Hg5Se2Te3 (I-4m2) was studied in PET-OMAD-S (machine-learned potential), where its elastic stiffness constant C44 equals 18.24 GPa, its VRH Poisson's ratio equals 0.373, its polycrystalline P-wave velocity equals 2.754 km/s, its polycrystalline transverse sound velocity equals 1.240 km/s and its elastic Debye temperature θD equals 130.7 K.